Calculated properties

Crystal  Space group  Method  Remark  E_form [eV/atom]
MgZn2SSe2  I-4m2, No. 119  PBEsol+D3(BJ)  doubtful: it includes the strain energy of another functional's geometry  -0.9
Zr3Ti3Sn2P  P-62m, No. 189  HSE06 hybrid DFT  -  -0.9